AlN(0001) with 0.75 F per top-layer Al atom, Si atom (bonded to 4 H) of intact adsorbed SiH4, coverage 1.00 per nm² by HSE06 ΔSCF on r2SCAN+rVV10 geometries (remark: not checked against measurements; the slab has an unscreened polarization field; a bond of the surface opens) -> ΔBE(Si 2p3/2) vs. gas-phase SiH₄ (reference Si bonded to 4 H) 0.04 eV
α-cristobalite SiO2(101) with 2.4 OSiMe3 and 2.4 OH per nm², Si atom (bonded to 2 Cl, and to O of the surface) of intact adsorbed SiCl2, coverage 0.61 per nm² by r2SCAN ΔSCF on r2SCAN+rVV10 geometries (remark: not checked against measurements; one of several forms of this termination; at best metastable, as a reacted form is lower) -> ΔBE(Si 2p3/2) vs. gas-phase SiCl₂ (reference Si bonded to 2 Cl) -2.25 eV, initial-state Si 2p3/2 chemical shift referenced to Si bonded to 2 Cl atoms in the free SiCl₂ molecule -1.12 eV, final-state relaxation contribution to the Si 2p3/2 chemical shift from silicon bonded to 2 chlorine atoms in the free SiCl₂ molecule -1.13 eV
clean (1̄11)-oriented monoclinic HfO₂ surface, Si atom (bonded to 3 Cl and Si, and to O of the surface) of intact adsorbed Si2Cl6, coverage 0.76 per nm² by r2SCAN ΔSCF on r2SCAN+rVV10 geometries (remark: not checked against measurements; at best metastable, as a reacted form is lower) -> Si 2p3/2 core-level shift with respect to Si bound to 3 Cl and another Si in gaseous Si₂Cl₆ -1.67 eV, Si 2p3/2 chemical shift in the initial-state approximation, referenced to silicon bonded to 3 Cl and one Si in the free Si₂Cl₆ molecule -0.50 eV, Si 2p3/2 final-state shift vs. Si with 3 Cl and one Si as nearest neighbors in Si₂Cl₆ vapor -1.17 eV
bare (0001) face of beta-Si₃N₄, Si atom (in Cl3Si; bonded to 3 Cl, and to Si of the surface) of the adsorbed product of the step SiCl3* → SiCl2* + Cl* (earlier: Si2Cl6 dissociates at its bond to SiCl3; SiCl3 = trichlorosilyl), coverage 0.67 per nm² by PBEsol ΔSCF on r2SCAN+rVV10 geometries (remark: not checked against measurements; the surface is metastable, as it has a lower form; the product may have lower forms) -> Si 2p3/2 core-level shift with respect to Si bound to 3 Cl and another Si in gaseous Si₂Cl₆ -1.57 eV